Simulation summary

Compound	System	Functional	Remark	Distance from Fe to its nearest atom [Å]
interstitial Fe solute atom in hydrogen-containing amorphous silicon nitride (SiN:H, 20% H)	charge +2, mean over cells' lowest sites	r²SCAN	this method missed its lab check; the glass is a bond-switching model; the guest binds to a flaw of the glass in some cells	1.91